## Ti₂AgAl₃ (space group No. 166)
r2SCAN results
B_0: 121 GPa

## sodium orthosilicate (space group No. 2)
r2SCAN results
B_0: 65 GPa

## LaPt₂Zn₃ (space group No. 191)
r2SCAN results
B_0: 123 GPa

## Ca₄AgGa₃ (space group No. 25)
r2SCAN results
B_0: 38 GPa

## Nd₂(C₃H₂O₆)₃·6H₂O (space group No. 155)
r2SCAN+rVV10 results
B_0: 40 GPa

## Heusler Co₂FeGa
r2SCAN results
B_0: 203 GPa

## C₂₈H₂₄CoN₁₈ (space group No. 2)
r2SCAN+rVV10 results
B_0: 17 GPa

## Sr₆YMn(BO₃)₆ (space group No. 2)
r2SCAN+U results
B_0: 87 GPa